{"formula": "Ag₄Pt₃Rh₄Pd", "sg": "#8", "xc": "BEEF-vdW", "density of states within about 0.4 eV of the Fermi energy [states/eV per atom]": 1.344, "E_mix (ref. RhPtAg and PdRhAg, both P2/m) [meV/atom]": -2.359}
{"formula": "IrCa₄", "sg": "#221", "case": "neutral Ir vacancy, 40 atoms per supercell", "xc": "HSE12s", "density of states within about 0.4 eV of the Fermi energy [states/eV per atom]": 0.569}
{"formula": "Ru₄NbTi₃", "sg": "#123", "case": "neutral Ti vacancy (site 1 of 2), 32 atoms per supercell", "xc": "r2SCAN meta-GGA", "remark": "doubtful", "density of states within about 0.4 eV of the Fermi energy [states/eV per atom]": 0.348}
{"formula": "RbO8", "sg": "P4/mmm", "xc": "vdW-DF3-opt1", "density of states within about 0.4 eV of the Fermi energy [states/eV per atom]": 0.402}
{"formula": "Fe₂CrVTa₄", "sg": "#123", "xc": "r2SCAN meta-GGA", "density of states within about 0.4 eV of the Fermi energy [states/eV per atom]": 0.782, "DOS spin polarization near EF [%]": -0.25, "largest single-site spin moment (m_max) [μB]": 1.444}
{"formula": "Al4NPAs2", "sg": "Pmm2", "xc": "DFT-LDA", "density of states within about 0.4 eV of the Fermi energy [states/eV per atom]": 0.046}
{"formula": "Fe2Co5Ni3", "sg": "P3m1", "xc": "rMS-RPBEl", "density of states within about 0.4 eV of the Fermi energy [states/eV per atom]": 0.951, "DOS spin polarization near EF [%]": -59.48, "largest single-site spin moment (m_max) [μB]": 2.506}
{"formula": "Zr2Ti2Cr3N7", "sg": "R3m", "case": "S substituting for N (site 4 of 7), 14.3% S", "xc": "DFT-LDA", "density of states within about 0.4 eV of the Fermi energy [states/eV per atom]": 0.523, "DOS spin polarization near EF [%]": 13.27, "total spin magnetic moment of the cell [μB]": 5.515, "largest single-site spin moment (m_max) [μB]": 2.164}